Simulation summary

Ag2HgGeSe2Te2 in Fmm2 (+3% uniaxial strain along [100], other dimensions held) was studied in DFT (r2SCAN) (remark: without LO-TO splitting), where its highest optical phonon frequency at Γ equals 234 cm^-1.

Within DFT (PBEsol), SnPbSe4O12 in P-1 is found to have a hole eff. mass (directional harmonic avg.) of 2.506 m_0, a highest Gamma-point phonon wavenumber of the calculated cell of 837.3 cm^-1 and a mixing energy relative to SnSe2O6 and PbSe2O6 in the P21/c structure of 0.593 meV/atom.

Within RPA@r2SCAN, lithium oxide (Li2O) in P4_2/mnm (started as P42/mnm) (remark: doubtful: it includes the strain energy of another functional's geometry) is found to have a formation energy from the elements of -1.97 eV per atom. In the lab, Li2O (cubic, Fm-3m) shows a formation enthalpy of -597.9 kJ/mol (298.15 K).

Ga2NP in R3m (+3% biaxial strain in the (0001) plane) was studied in SevenNet-0 (machine-learned potential), where its average volume per atom equals 17.1 A^3/atom.

Ge7Si3 in R3m (+1.6% biaxial strain in the (11-20) plane) was studied in GFN1-xTB (tight binding), where its elastic strain energy equals 5.177 meV/atom and its average in-plane stress (σxx + σyy)/2 (tensile > 0) equals 2.139 GPa.

Within hybrid DFT (HSE06), Lu2Si2Se7 in C2/m is found to have a calculated minimum direct band gap of 1.980 eV and a hole eff. mass (directional harmonic avg.) of 0.527 m_0.

intermetallic Cr8MgGa in P-1 was studied in DFT (r2SCAN), where its density equals 7.004 g/cc, its mean nearest-neighbor separation equals 2.454 Å, its a-axis lattice constant equals 4.811 Å, its unit cell dimension b equals 4.812 Å, its lattice parameter c equals 5.731 Å and its mean separation ⟨d⟩ between magnesium and its 14 closest neighbors equals 2.703 Å.

Within hybrid DFT (HSE06), Al3SbAs2 in I-4m2 is found to have a calculated minimum direct band gap of 1.880 eV.

Within DFT-LDA, ordered Zn2AsI0.5Br0.5 in I-4 (+1.6% biaxial strain in the (100) plane, other dimensions held) is found to have an elastic strain energy of 3.969 meV/atom and an average in-plane stress (σxx + σyy)/2 (tensile > 0) of 1.532 GPa.

HfTiNS in R3m was studied in DFT (PBEsol), where its average volume per atom equals 12.9 A^3/atom.

Within DFT (PBEsol), ordered In0.75Ga0.125Al0.125P in R3m is found to have an average volume per atom of 24.1 A^3/atom.

Within hybrid DFT (HSE06), ordered In0.75Al0.25Sb0.5As0.5 in R3m (+1.2% biaxial strain in the (0001) plane) is found to have a DOS near EF (about ±0.2 eV) of 0.023 states/eV per atom, an elastic strain energy of 2.871 meV/atom and an average in-plane stress (σxx + σyy)/2 (tensile > 0) of 1.250 GPa.

ordered Sn0.5Ge0.5S2 in P-42c was studied in DFT (r2SCAN), where its formation energy from the elements equals -0.42 eV per atom.

Within DFT (r2SCAN), intermetallic NbPd2Al3 in P4/mmm is found to have an a-axis lattice constant of 2.961 Å, a lattice parameter c of 10.27 Å, a density of 7.129 g/cc and a mean nearest-neighbor separation of 2.660 Å.

Ba2Pb3SnS6 in C2 was studied in DFT (PBEsol), where its average volume per atom equals 27.5 A^3/atom.

Within hybrid DFT (HSE06), ordered Mg0.4Cd0.6Se in R-3m (+3.6% shear strain between [1-100] and [11-20]) is found to have a mean nearest-neighbor separation of 2.758 Å, a minimum first-shell coordination distance d_min of Se of 2.726 Å and a longest center-to-vertex distance in the Se coordination polyhedron of 2.863 Å.